Relaxed structures from a DFT study of an adlayer of tmeda on Al-terminated NiAl(100)

They can include metastable forms and reference structures, such as a clean host or a free molecule. Learned potentials proposed many of the starting structures, and made any amorphous part.

A slab (Al72C24H64N8Ni54), relaxed in rev-vdW-DF2 with the first 72 atoms held:
222
Lattice="12.2214 0 0 0 12.2214 0 0 0 30" pbc="T T F"
Al 2.037 0 6
Al 6.111 0 6
Al 10.184 0 6
Al 0 2.037 6
Al 4.074 2.037 6
Al 8.148 2.037 6
Al 2.037 4.074 6
Al 6.111 4.074 6
Al 10.184 4.074 6
Al 0 6.111 6
Al 4.074 6.111 6
Al 8.148 6.111 6
Al 2.037 8.148 6
Al 6.111 8.148 6
Al 10.184 8.148 6
Al 0 10.184 6
Al 4.074 10.184 6
Al 8.148 10.184 6
Ni 0 0 7.44
Ni 4.074 0 7.44
Ni 8.148 0 7.44
Ni 2.037 2.037 7.44
Ni 6.111 2.037 7.44
Ni 10.184 2.037 7.44
Ni 0 4.074 7.44
Ni 4.074 4.074 7.44
Ni 8.148 4.074 7.44
Ni 2.037 6.111 7.44
Ni 6.111 6.111 7.44
Ni 10.184 6.111 7.44
Ni 0 8.148 7.44
Ni 4.074 8.148 7.44
Ni 8.148 8.148 7.44
Ni 2.037 10.184 7.44
Ni 6.111 10.184 7.44
Ni 10.184 10.184 7.44
Al 2.037 0 8.881
Al 6.111 0 8.881
Al 10.184 0 8.881
Al 0 2.037 8.881
Al 4.074 2.037 8.881
Al 8.148 2.037 8.881
Al 2.037 4.074 8.881
Al 6.111 4.074 8.881
Al 10.184 4.074 8.881
Al 0 6.111 8.881
Al 4.074 6.111 8.881
Al 8.148 6.111 8.881
Al 2.037 8.148 8.881
Al 6.111 8.148 8.881
Al 10.184 8.148 8.881
Al 0 10.184 8.881
Al 4.074 10.184 8.881
Al 8.148 10.184 8.881
Ni 0 0 10.321
Ni 4.074 0 10.321
Ni 8.148 0 10.321
Ni 2.037 2.037 10.321
Ni 6.111 2.037 10.321
Ni 10.184 2.037 10.321
Ni 0 4.074 10.321
Ni 4.074 4.074 10.321
Ni 8.148 4.074 10.321
Ni 2.037 6.111 10.321
Ni 6.111 6.111 10.321
Ni 10.184 6.111 10.321
Ni 0 8.148 10.321
Ni 4.074 8.148 10.321
Ni 8.148 8.148 10.321
Ni 2.037 10.184 10.321
Ni 6.111 10.184 10.321
Ni 10.184 10.184 10.321
Al 6.109 0.001 11.818
Al 4.098 2.017 11.785
Al 0.001 2.056 11.773
Al 8.171 2.055 11.765
Al 2.06 4.055 11.765
Al 6.111 4.055 11.772
Al 10.209 4.094 11.784
Al -0.001 6.11 11.818
Al 4.049 6.112 11.767
Al 8.17 6.113 11.767
Al 2.014 8.126 11.789
Al 6.109 8.176 11.776
Al 10.163 8.165 11.768
Al -0.001 10.157 11.776
Al 4.052 10.168 11.768
Al 8.124 10.206 11.789
Al 2.059 12.219 11.767
Al 10.159 12.22 11.767
Ni 6.108 6.12 13.021
Ni 12.218 12.214 13.022
Ni 8.206 0.107 13.291
Ni 2.086 2.068 13.318
Ni 6.225 2.099 13.277
Ni 10.152 2.073 13.337
Ni 0.115 4.011 13.278
Ni 4.04 4.037 13.338
Ni 8.197 4.042 13.318
Ni 2.096 6.002 13.291
Ni 10.119 6.218 13.295
Ni 4.029 8.188 13.324
Ni 8.179 8.19 13.335
Ni 12.111 8.201 13.289
Ni 2.069 10.141 13.336
Ni 6 10.132 13.29
Ni 10.14 10.144 13.325
Ni 4.008 12.115 13.295
Al 4.18 1.945 14.533
Al 10.291 4.167 14.531
Al 1.937 8.047 14.545
Al 8.048 10.284 14.545
Al 1.915 0.006 14.593
Al 6.11 0.007 14.602
Al 0.001 1.927 14.615
Al 6.111 4.184 14.611
Al 0 6.105 14.6
Al 4.189 6.127 14.591
Al 8.026 6.104 14.594
Al 6.112 8.05 14.634
Al 0.001 10.283 14.633
Al 10.299 12.206 14.593
Al 8.158 2.054 14.769
Al 2.047 4.055 14.77
Al 10.173 8.158 14.78
Al 4.062 10.175 14.78
H 2.235 9.134 16.902
H 8.345 9.194 16.907
N 8.181 2.098 17.032
H 10.06 3.049 17.048
N 2.07 4.014 17.033
H 0.075 4.643 17.039
H 4.127 0.07 17.082
H 9.739 0.675 17.145
H 6.178 1.498 17.05
H 2.501 1.947 17.075
H 0.296 2.897 17.087
H 3.932 3.029 17.054
H 6.423 3.241 17.077
H 8.649 4.157 17.071
H 3.651 5.411 17.141
H 10.241 6.042 17.081
H 12.171 7.538 17.136
N 10.151 8.143 17.062
N 4.038 10.191 17.062
H 6.057 10.797 17.14
H 3.663 8.139 17.235
H 5.808 9.036 17.243
H 11.92 9.299 17.24
H 9.771 10.194 17.229
H 8.086 -0.001 17.277
H 2.01 6.114 17.277
H 8.595 6.713 17.278
H 2.481 11.619 17.275
C 6.782 2.295 17.523
C 2.923 2.883 17.473
C 9.055 3.214 17.469
C 0.667 3.843 17.523
C 3.155 9.076 17.518
C 9.268 9.257 17.518
C 8.735 0.839 17.573
C 2.646 5.264 17.572
C 9.654 6.84 17.561
C 11.534 8.322 17.577
C 5.42 10.013 17.58
C 3.539 11.493 17.56
H 0.476 1.276 18.397
H 6.617 4.877 18.358
H 2.965 2.837 18.573
H 9.1 3.262 18.569
H 8.824 0.891 18.673
H 2.736 5.212 18.671
H 9.766 6.774 18.659
H 11.537 8.263 18.677
H 5.422 10.072 18.68
H 3.649 11.559 18.658
C 6.515 2.258 19.025
C 0.397 3.904 19.023
H 4.861 7.51 18.977
C 2.685 9.066 18.972
C 8.806 9.272 18.975
H 10.976 10.837 18.957
H 5.403 2.192 19.135
H 11.506 3.982 19.129
H 1.963 8.213 19.057
H 8.08 10.121 19.059
H 8.224 8.359 19.184
H 2.097 9.976 19.173
C 6.439 4.651 19.421
H 0.801 4.837 19.45
H 6.912 1.328 19.465
C 0.298 1.519 19.456
H 11.417 1.519 19.627
H 5.336 4.662 19.592
N 0.909 2.79 19.822
N 7.039 3.38 19.805
C 10.538 10.658 19.95
H 6.886 5.46 20.018
C 4.416 7.692 19.965
N 3.722 8.971 19.996
N 9.849 9.377 19.992
H 0.739 0.715 20.065
H 3.736 6.84 20.198
H 9.856 11.509 20.184
H 5.227 7.694 20.709
H 11.354 10.662 20.688
C 0.725 3.057 21.239
C 6.854 3.137 21.227
C 9.299 9.132 21.315
C 3.163 9.222 21.315
H 2.701 10.22 21.341
H 8.841 8.132 21.351
H 7.361 2.204 21.517
H 5.778 3.047 21.508
H 11.87 3.161 21.517
H 1.241 3.989 21.515
H 2.387 8.472 21.598
H 8.521 9.88 21.599
H 1.152 2.235 21.832
H 7.29 3.964 21.806
H 3.961 9.188 22.071
H 10.101 9.174 22.067

A slab (Al72C24H64N8Ni54), relaxed in rev-vdW-DF2 with the first 72 atoms held:
222
Lattice="12.2214 0 0 0 12.2214 0 0 0 30" pbc="T T F"
Al 2.037 0 6
Al 6.111 0 6
Al 10.184 0 6
Al 0 2.037 6
Al 4.074 2.037 6
Al 8.148 2.037 6
Al 2.037 4.074 6
Al 6.111 4.074 6
Al 10.184 4.074 6
Al 0 6.111 6
Al 4.074 6.111 6
Al 8.148 6.111 6
Al 2.037 8.148 6
Al 6.111 8.148 6
Al 10.184 8.148 6
Al 0 10.184 6
Al 4.074 10.184 6
Al 8.148 10.184 6
Ni 0 0 7.44
Ni 4.074 0 7.44
Ni 8.148 0 7.44
Ni 2.037 2.037 7.44
Ni 6.111 2.037 7.44
Ni 10.184 2.037 7.44
Ni 0 4.074 7.44
Ni 4.074 4.074 7.44
Ni 8.148 4.074 7.44
Ni 2.037 6.111 7.44
Ni 6.111 6.111 7.44
Ni 10.184 6.111 7.44
Ni 0 8.148 7.44
Ni 4.074 8.148 7.44
Ni 8.148 8.148 7.44
Ni 2.037 10.184 7.44
Ni 6.111 10.184 7.44
Ni 10.184 10.184 7.44
Al 2.037 0 8.881
Al 6.111 0 8.881
Al 10.184 0 8.881
Al 0 2.037 8.881
Al 4.074 2.037 8.881
Al 8.148 2.037 8.881
Al 2.037 4.074 8.881
Al 6.111 4.074 8.881
Al 10.184 4.074 8.881
Al 0 6.111 8.881
Al 4.074 6.111 8.881
Al 8.148 6.111 8.881
Al 2.037 8.148 8.881
Al 6.111 8.148 8.881
Al 10.184 8.148 8.881
Al 0 10.184 8.881
Al 4.074 10.184 8.881
Al 8.148 10.184 8.881
Ni 0 0 10.321
Ni 4.074 0 10.321
Ni 8.148 0 10.321
Ni 2.037 2.037 10.321
Ni 6.111 2.037 10.321
Ni 10.184 2.037 10.321
Ni 0 4.074 10.321
Ni 4.074 4.074 10.321
Ni 8.148 4.074 10.321
Ni 2.037 6.111 10.321
Ni 6.111 6.111 10.321
Ni 10.184 6.111 10.321
Ni 0 8.148 10.321
Ni 4.074 8.148 10.321
Ni 8.148 8.148 10.321
Ni 2.037 10.184 10.321
Ni 6.111 10.184 10.321
Ni 10.184 10.184 10.321
Al 2.011 0.02 11.788
Al 0 2.037 11.817
Al 4.05 2.037 11.765
Al 8.172 2.037 11.764
Al 2.06 4.089 11.768
Al 6.112 4.098 11.776
Al 10.21 4.054 11.788
Al 0.001 6.087 11.776
Al 4.099 6.13 11.788
Al 8.171 6.095 11.768
Al 2.061 8.148 11.764
Al 6.111 8.147 11.817
Al 10.16 8.147 11.765
Al 4.05 10.2 11.767
Al 8.122 10.165 11.788
Al 12.22 10.208 11.775
Al 6.109 12.198 11.775
Al 10.161 12.206 11.767
Ni 6.111 2.038 13.022
Ni 0.001 8.148 13.022
Ni 10.121 1.933 13.297
Ni 2.101 2.142 13.3
Ni 0.114 4.13 13.283
Ni 4.044 4.11 13.34
Ni 8.197 4.111 13.312
Ni 2.086 6.073 13.312
Ni 6.225 6.055 13.284
Ni 10.154 6.074 13.341
Ni 8.211 8.042 13.3
Ni 4.011 8.252 13.299
Ni 2.066 10.22 13.339
Ni 5.996 10.241 13.282
Ni 10.135 10.222 13.312
Ni 4.024 12.184 13.312
Ni 8.178 12.185 13.34
Ni 12.107 12.165 13.282
Al 1.933 0.09 14.544
Al 10.287 3.983 14.546
Al 4.176 6.201 14.546
Al 8.044 10.094 14.543
Al 6.107 0.099 14.629
Al 0 2.037 14.595
Al 4.196 2.02 14.583
Al 8.027 2.054 14.582
Al 6.114 3.975 14.632
Al 0.003 6.209 14.63
Al 1.916 8.13 14.583
Al 6.111 8.148 14.595
Al 10.306 8.165 14.582
Al 12.218 10.086 14.63
Al 2.051 4.091 14.776
Al 8.162 6.093 14.776
Al 4.059 10.202 14.774
Al 10.17 12.205 14.774
H 12.122 0.651 17.005
H 0.083 3.447 16.98
H 6.203 6.755 16.988
H 6.021 9.55 16.991
N 4.036 10.214 17.048
N 10.142 12.193 17.048
H 3.682 0.074 17.117
H 8.508 1.309 17.128
H 3.701 2.754 17.129
H 8.528 4.002 17.125
N 2.073 4.098 17.051
H 10.003 5.018 17.098
H 3.898 5.152 17.101
N 8.187 6.085 17.052
H 2.43 6.179 17.125
H 9.824 7.418 17.128
H 2.406 8.873 17.129
H 9.794 10.111 17.113
H 8.322 11.132 17.086
H 11.945 11.128 17.147
H 2.212 11.271 17.092
H 6.388 5.014 17.172
H 0.283 5.185 17.174
H 5.832 11.291 17.155
H 2.086 1.994 17.263
H 10.12 2.075 17.266
H 4.019 8.11 17.264
H 8.214 8.189 17.266
C 0.663 4.211 17.534
C 8.987 4.924 17.514
C 2.881 5.253 17.515
C 6.776 5.982 17.537
C 5.446 10.327 17.532
C 9.337 11.033 17.503
C 3.229 11.372 17.507
C 11.551 12.085 17.535
C 9.514 1.206 17.568
C 2.694 2.859 17.568
C 8.817 7.319 17.569
C 3.413 8.977 17.567
H 5.617 0.593 18.621
H 9.024 4.897 18.615
H 2.917 5.279 18.616
H 11.742 9.584 18.582
H 9.298 11.001 18.605
H 3.192 11.401 18.609
H 9.416 1.167 18.669
H 2.791 2.896 18.669
H 6.607 3.51 18.664
H 0.526 6.677 18.676
H 8.916 7.281 18.67
H 3.316 9.016 18.668
C 11.828 0.022 19.026
C 0.376 4.008 19.018
C 6.494 6.179 19.023
C 5.728 10.15 19.02
H 0.721 0.102 19.122
H 11.481 3.954 19.108
H 5.379 6.247 19.115
H 6.843 10.08 19.112
H 0.75 3.025 19.346
H 11.427 0.983 19.39
H 6.882 7.156 19.357
H 5.338 9.179 19.369
C 11.918 9.894 19.623
C 5.798 0.267 19.657
C 6.429 3.85 19.695
C 0.339 6.333 19.704
H 6.901 0.269 19.828
H 0.799 9.898 19.797
H 5.326 3.851 19.868
N 0.914 5.014 19.932
N 7.021 5.16 19.929
H 11.457 6.345 19.873
N 5.205 11.183 19.912
N 11.314 11.19 19.9
H 5.344 1.01 20.329
H 11.468 9.136 20.282
H 6.884 3.118 20.378
H 0.801 7.055 20.393
C 0.721 4.6 21.312
C 6.838 5.568 21.312
C 5.392 10.796 21.301
C 11.497 11.554 21.296
H 10.983 0.283 21.506
H 1.211 3.63 21.484
H 7.343 6.53 21.489
H 4.887 9.837 21.494
H 11.863 4.495 21.578
H 5.762 5.687 21.582
H 6.47 10.68 21.569
H 0.351 11.674 21.568
H 11.067 10.775 21.943
H 7.277 4.817 21.985
H 1.169 5.341 21.991
H 4.957 11.558 21.963

A slab (Al72C24H64N8Ni54), relaxed in rev-vdW-DF2 with the first 72 atoms held:
222
Lattice="12.2214 0 0 0 12.2214 0 0 0 30" pbc="T T F"
Al 2.037 0 6
Al 6.111 0 6
Al 10.184 0 6
Al 0 2.037 6
Al 4.074 2.037 6
Al 8.148 2.037 6
Al 2.037 4.074 6
Al 6.111 4.074 6
Al 10.184 4.074 6
Al 0 6.111 6
Al 4.074 6.111 6
Al 8.148 6.111 6
Al 2.037 8.148 6
Al 6.111 8.148 6
Al 10.184 8.148 6
Al 0 10.184 6
Al 4.074 10.184 6
Al 8.148 10.184 6
Ni 0 0 7.44
Ni 4.074 0 7.44
Ni 8.148 0 7.44
Ni 2.037 2.037 7.44
Ni 6.111 2.037 7.44
Ni 10.184 2.037 7.44
Ni 0 4.074 7.44
Ni 4.074 4.074 7.44
Ni 8.148 4.074 7.44
Ni 2.037 6.111 7.44
Ni 6.111 6.111 7.44
Ni 10.184 6.111 7.44
Ni 0 8.148 7.44
Ni 4.074 8.148 7.44
Ni 8.148 8.148 7.44
Ni 2.037 10.184 7.44
Ni 6.111 10.184 7.44
Ni 10.184 10.184 7.44
Al 2.037 0 8.881
Al 6.111 0 8.881
Al 10.184 0 8.881
Al 0 2.037 8.881
Al 4.074 2.037 8.881
Al 8.148 2.037 8.881
Al 2.037 4.074 8.881
Al 6.111 4.074 8.881
Al 10.184 4.074 8.881
Al 0 6.111 8.881
Al 4.074 6.111 8.881
Al 8.148 6.111 8.881
Al 2.037 8.148 8.881
Al 6.111 8.148 8.881
Al 10.184 8.148 8.881
Al 0 10.184 8.881
Al 4.074 10.184 8.881
Al 8.148 10.184 8.881
Ni 0 0 10.321
Ni 4.074 0 10.321
Ni 8.148 0 10.321
Ni 2.037 2.037 10.321
Ni 6.111 2.037 10.321
Ni 10.184 2.037 10.321
Ni 0 4.074 10.321
Ni 4.074 4.074 10.321
Ni 8.148 4.074 10.321
Ni 2.037 6.111 10.321
Ni 6.111 6.111 10.321
Ni 10.184 6.111 10.321
Ni 0 8.148 10.321
Ni 4.074 8.148 10.321
Ni 8.148 8.148 10.321
Ni 2.037 10.184 10.321
Ni 6.111 10.184 10.321
Ni 10.184 10.184 10.321
Al 6.087 0.021 11.784
Al 0.019 2.034 11.773
Al 4.075 2.04 11.815
Al 8.126 2.037 11.774
Al 2.064 4.055 11.792
Al 6.137 4.086 11.768
Al 10.19 4.096 11.778
Al 0.016 6.088 11.769
Al 4.076 6.084 11.768
Al 8.173 6.132 11.791
Al 6.135 8.143 11.761
Al 10.187 8.145 11.817
Al 2.006 8.15 11.764
Al 4.069 10.213 11.768
Al 8.129 10.205 11.765
Al 12.198 10.162 11.792
Al 2.009 12.211 11.768
Al 10.184 12.204 11.776
Ni 10.181 2.041 13.039
Ni 4.069 8.154 13.01
Ni 1.97 1.95 13.293
Ni 6.177 2.134 13.301
Ni 0.055 4.092 13.316
Ni 4.203 4.13 13.293
Ni 8.139 4.114 13.315
Ni 10.292 6.048 13.306
Ni 1.996 6.082 13.329
Ni 6.156 6.053 13.329
Ni 0.054 8.022 13.302
Ni 8.091 8.255 13.283
Ni 1.991 10.242 13.332
Ni 6.146 10.214 13.324
Ni 10.079 10.247 13.278
Ni 0.023 12.172 13.337
Ni 3.951 12.173 13.278
Ni 8.097 12.196 13.318
Al 6.001 0.081 14.533
Al 10.177 0.102 14.632
Al 4.071 2.042 14.586
Al 8.262 2.035 14.632
Al 12.107 2.038 14.619
Al 2.147 3.997 14.558
Al 10.193 3.969 14.646
Al 4.063 6.218 14.585
Al 8.239 6.205 14.557
Al 5.995 8.125 14.561
Al 2.15 8.175 14.572
Al 10.179 8.155 14.595
Al 4.081 10.086 14.6
Al 12.118 10.079 14.553
Al 2.019 0.009 14.779
Al 6.157 4.075 14.783
Al 0.02 6.07 14.784
Al 8.134 10.201 14.762
H 5.428 2.114 16.942
H 10.29 6.781 16.864
H 6.524 8.755 16.916
H 0.987 10.422 16.935
H 7.708 0.045 17.047
N 8.052 10.194 17.031
N 2.015 0.017 17.061
H 4.115 0.101 17.116
H 2.619 2.04 17.115
N 6.163 4.071 17.07
H 4.898 5.76 17.118
N 0.053 6.1 17.06
H 1.802 7.282 17.093
H 6.22 11.248 17.133
H 0.86 1.785 17.201
H 7.163 2.238 17.211
H 0.212 3.998 17.22
H 8.261 4.305 17.182
H 1.77 4.874 17.153
H 7.326 5.83 17.168
H 8.142 8.117 17.233
H 0.273 8.2 17.197
H 10.048 9.508 17.221
H 9.847 11.283 17.222
H 12.184 11.847 17.156
H 4.061 4.189 17.27
H 3.44 10.681 17.298
H 10.455 5.11 17.392
C 6.192 2.651 17.536
C 0.792 7.291 17.536
C 7.44 8.919 17.516
C 0.891 11.366 17.506
C 7.258 11.359 17.48
C 1.833 1.406 17.555
C 4.954 4.757 17.572
C 7.355 4.802 17.565
C 0.75 4.893 17.571
C 10.86 6.123 17.551
C 9.417 10.335 17.585
C 3.307 11.737 17.581
H 4.732 8.273 17.808
H 0.883 7.279 18.637
H 7.255 11.431 18.58
H 1.874 1.427 18.656
H 7.363 4.816 18.668
H 0.796 4.918 18.673
H 4.989 4.866 18.672
H 9.396 10.349 18.69
H 3.36 11.848 18.68
H 11.418 0.883 18.759
H 8.587 2.101 18.813
C 4.699 8.447 18.895
C 5.911 2.354 19.006
C 10.595 6.642 18.959
H 10.937 7.687 19.038
C 7.085 8.837 19.003
H 12.203 10.209 19.042
C 0.807 10.966 18.979
H 5.738 1.25 19.072
H 9.481 6.679 19.071
H 3.716 8.885 19.128
H 4.959 2.82 19.309
H 10.702 3.992 19.277
H 7.172 7.769 19.32
N 5.753 9.36 19.319
H 1.725 10.431 19.271
H 4.768 7.46 19.414
H 7.821 9.388 19.611
C 11.532 0.482 19.777
C 8.158 1.986 19.821
N 0.597 12.042 19.943
H 7.981 0.899 19.999
N 6.937 2.767 19.966
H 10.676 12.015 19.974
N 11.198 5.891 20.059
C 10.591 4.576 20.202
H 9.503 4.642 20.436
H 11.461 1.324 20.483
H 8.903 2.331 20.551
C 5.631 9.664 20.735
H 4.637 10.092 20.938
H 11.089 4.025 21.015
H 6.391 10.405 21.029
H 11.608 7.611 21.194
C 6.43 2.666 21.326
C 11.1 6.64 21.302
C 0.748 11.546 21.301
H 5.538 3.298 21.442
H 5.755 8.764 21.383
H 1.749 11.11 21.433
H 6.151 1.62 21.599
H 10.043 6.833 21.601
H 12.214 10.764 21.555
H 0.632 0.153 22.016
H 7.196 3.01 22.036
H 11.587 6.082 22.114

A slab (Al72C24H64N8Ni54), relaxed in rev-vdW-DF2 with the first 72 atoms held:
222
Lattice="12.2214 0 0 0 12.2214 0 0 0 30" pbc="T T F"
Al 2.037 0 6
Al 6.111 0 6
Al 10.184 0 6
Al 0 2.037 6
Al 4.074 2.037 6
Al 8.148 2.037 6
Al 2.037 4.074 6
Al 6.111 4.074 6
Al 10.184 4.074 6
Al 0 6.111 6
Al 4.074 6.111 6
Al 8.148 6.111 6
Al 2.037 8.148 6
Al 6.111 8.148 6
Al 10.184 8.148 6
Al 0 10.184 6
Al 4.074 10.184 6
Al 8.148 10.184 6
Ni 0 0 7.44
Ni 4.074 0 7.44
Ni 8.148 0 7.44
Ni 2.037 2.037 7.44
Ni 6.111 2.037 7.44
Ni 10.184 2.037 7.44
Ni 0 4.074 7.44
Ni 4.074 4.074 7.44
Ni 8.148 4.074 7.44
Ni 2.037 6.111 7.44
Ni 6.111 6.111 7.44
Ni 10.184 6.111 7.44
Ni 0 8.148 7.44
Ni 4.074 8.148 7.44
Ni 8.148 8.148 7.44
Ni 2.037 10.184 7.44
Ni 6.111 10.184 7.44
Ni 10.184 10.184 7.44
Al 2.037 0 8.881
Al 6.111 0 8.881
Al 10.184 0 8.881
Al 0 2.037 8.881
Al 4.074 2.037 8.881
Al 8.148 2.037 8.881
Al 2.037 4.074 8.881
Al 6.111 4.074 8.881
Al 10.184 4.074 8.881
Al 0 6.111 8.881
Al 4.074 6.111 8.881
Al 8.148 6.111 8.881
Al 2.037 8.148 8.881
Al 6.111 8.148 8.881
Al 10.184 8.148 8.881
Al 0 10.184 8.881
Al 4.074 10.184 8.881
Al 8.148 10.184 8.881
Ni 0 0 10.321
Ni 4.074 0 10.321
Ni 8.148 0 10.321
Ni 2.037 2.037 10.321
Ni 6.111 2.037 10.321
Ni 10.184 2.037 10.321
Ni 0 4.074 10.321
Ni 4.074 4.074 10.321
Ni 8.148 4.074 10.321
Ni 2.037 6.111 10.321
Ni 6.111 6.111 10.321
Ni 10.184 6.111 10.321
Ni 0 8.148 10.321
Ni 4.074 8.148 10.321
Ni 8.148 8.148 10.321
Ni 2.037 10.184 10.321
Ni 6.111 10.184 10.321
Ni 10.184 10.184 10.321
Al 6.11 0.001 11.817
Al 4.098 2.017 11.785
Al 0.001 2.056 11.773
Al 8.17 2.056 11.765
Al 2.06 4.056 11.766
Al 6.111 4.054 11.774
Al 10.209 4.094 11.786
Al -0.001 6.11 11.817
Al 4.049 6.112 11.766
Al 8.17 6.113 11.767
Al 2.014 8.126 11.789
Al 6.11 8.174 11.776
Al 10.163 8.163 11.768
Al -0.001 10.157 11.776
Al 4.052 10.168 11.768
Al 8.125 10.206 11.789
Al 2.06 12.219 11.767
Al 10.159 12.22 11.766
Ni 6.107 6.117 13.023
Ni 12.219 12.213 13.022
Ni 8.207 0.112 13.295
Ni 2.086 2.068 13.316
Ni 6.226 2.1 13.279
Ni 10.151 2.071 13.336
Ni 0.113 4.012 13.276
Ni 4.041 4.038 13.336
Ni 8.196 4.045 13.316
Ni 2.096 6.003 13.293
Ni 10.119 6.214 13.298
Ni 4.029 8.186 13.323
Ni 8.181 8.192 13.338
Ni 12.113 8.2 13.285
Ni 2.069 10.142 13.336
Ni 6.001 10.13 13.286
Ni 10.141 10.142 13.322
Ni 4.008 12.113 13.298
Al 4.179 1.946 14.532
Al 10.29 4.162 14.537
Al 1.937 8.049 14.546
Al 8.049 10.285 14.544
Al 1.914 0.007 14.592
Al 6.11 0.004 14.594
Al 0 1.929 14.615
Al 6.111 4.182 14.622
Al 0 6.104 14.599
Al 4.189 6.126 14.591
Al 8.025 6.105 14.59
Al 6.112 8.05 14.636
Al 0.002 10.28 14.636
Al 10.301 12.202 14.588
Al 8.159 2.061 14.771
Al 2.046 4.055 14.77
Al 10.177 8.157 14.779
Al 4.064 10.171 14.779
H 2.266 9.086 16.915
H 8.362 9.215 16.895
H 6.201 1.402 17.007
N 8.174 2.099 17.036
N 2.066 4.01 17.035
H 4.074 0.064 17.083
H 9.813 0.769 17.139
H 2.482 1.94 17.079
H 0.281 2.91 17.079
H 3.921 3.011 17.055
H 6.362 3.151 17.109
H 9.99 3.168 17.074
H 8.513 4.183 17.09
H 0.077 4.657 17.051
H 3.658 5.394 17.148
H 10.22 6.038 17.077
H 12.167 7.517 17.144
N 10.153 8.14 17.062
N 4.045 10.184 17.062
H 6.048 10.847 17.137
H 3.721 8.122 17.218
H 5.847 9.08 17.236
H 11.932 9.28 17.249
H 9.797 10.195 17.237
H 2.022 6.11 17.275
H 8.582 6.727 17.27
H 2.448 11.567 17.28
H 8.203 12.219 17.273
C 6.763 2.206 17.519
C 2.911 2.873 17.475
C 8.973 3.265 17.488
C 0.662 3.847 17.525
C 3.195 9.044 17.518
C 9.279 9.262 17.515
C 8.802 0.872 17.57
C 2.65 5.256 17.575
C 9.64 6.842 17.556
C 11.535 8.306 17.584
C 5.433 10.044 17.576
C 3.51 11.471 17.562
H 0.427 1.272 18.367
H 6.498 4.732 18.494
H 2.955 2.828 18.576
H 9.006 3.306 18.589
H 8.89 0.924 18.67
H 2.735 5.206 18.675
H 9.749 6.772 18.654
H 11.534 8.245 18.684
H 5.435 10.1 18.677
H 3.621 11.54 18.66
H 4.95 7.484 18.922
C 6.483 2.084 19.014
C 0.393 3.893 19.027
C 2.747 9.005 18.979
C 8.8 9.274 18.967
H 8.084 10.131 19.048
H 10.983 10.819 18.987
H 5.372 1.981 19.109
H 11.504 3.985 19.134
H 2.038 8.142 19.06
H 8.205 8.367 19.163
H 2.15 9.904 19.204
H 6.902 1.142 19.407
C 0.258 1.503 19.43
C 6.327 4.445 19.543
H 0.812 4.814 19.466
H 11.378 1.518 19.607
H 5.225 4.412 19.713
N 0.89 2.76 19.81
N 6.969 3.175 19.858
C 4.518 7.643 19.921
H 0.69 0.685 20.027
N 3.801 8.908 19.986
N 9.832 9.361 19.997
C 10.532 10.636 19.973
H 6.749 5.235 20.183
H 3.858 6.774 20.152
H 9.855 11.492 20.205
H 5.342 7.649 20.651
H 11.339 10.628 20.721
C 0.715 3.012 21.231
C 6.791 2.847 21.263
H 8.797 8.113 21.333
C 3.259 9.124 21.317
C 9.264 9.11 21.311
H 2.78 10.113 21.37
H 7.329 1.918 21.503
H 5.717 2.704 21.535
H 11.863 3.13 21.514
H 1.247 3.932 21.518
H 2.5 8.355 21.598
H 8.488 9.862 21.592
H 1.13 2.175 21.812
H 7.196 3.655 21.89
H 4.069 9.09 22.06
H 10.057 9.139 22.073
